## 4H-silicon carbide, Hf-for-C substitution (Hf_{C}), 4H polytype, C(h) site, neutral, Hf relaxed off-site into an interstitial-vacancy-like configuration, directionally averaged
HSE06 (partly with r2SCAN force constants) + T-matrix and Boltzmann transport results
remark: the same calculation in r2SCAN missed its lab check; rough, as it's largely extrapolated to long waves; from a small supercell, whose images affect the defect strongly
lattice part of the thermal conductivity at 300 K with 1 × 10²¹ defects per cm³: 29.8 W m⁻¹ K⁻¹